Calculated properties

We ran HSE06 on a tin–tellurium defect pair (Sn_Si–Te_Si) in diamond cubic silicon (charge +1, spin 1/2, about C3v symmetry, nucleus: Si with 4 Si at 2.35 to 2.36 Å, 5.76 Å from the atom with the most spin, mean of 6 alike) (remark: probably depends on the cell's size; the isotropic part lacks core polarization) and found that its smallest-magnitude principal value of the ²⁹Si hyperfine tensor is -19.0 MHz, its intermediate-magnitude principal value of the ²⁹Si hyperfine tensor is -19.0 MHz and its silicon-29 hyperfine interaction along the principal axis of strongest coupling is -20.1 MHz. When a nickel dopant on a silicon site (Ni_Si) in disilicon dinitride oxide (#36) (charge -1, spin 3/2, about C1 symmetry, nucleus: Si with 1 O at 1.63 Å and 3 N at 1.68 to 1.73 Å, 3.0 Å from the atom with the most spin) is calculated with HSE06 (remark: the isotropic part lacks core polarization), the smallest-magnitude principal value of the ²⁹Si hyperfine tensor is 0.62 MHz, the intermediate-magnitude principal value of the ²⁹Si hyperfine tensor is 1.59 MHz and the silicon-29 hyperfine interaction along the principal axis of strongest coupling is 2.14 MHz. We ran HSE06 on a silver dopant on a silicon site (Ag_Si) in 4H-silicon carbide (#186) (4H polytype, charge -1, spin 1, on the hexagonal site of Si, about C3v symmetry, nucleus: Si with 4 C at 1.83 to 1.89 Å, 1.83 Å from the atom with the most spin, mean of 3 alike) (remark: the isotropic part lacks core polarization) and found that its smallest-magnitude principal value of the ²⁹Si hyperfine tensor is 9.77 MHz, its intermediate-magnitude principal value of the ²⁹Si hyperfine tensor is 9.87 MHz and its silicon-29 hyperfine interaction along the principal axis of strongest coupling is 10.4 MHz.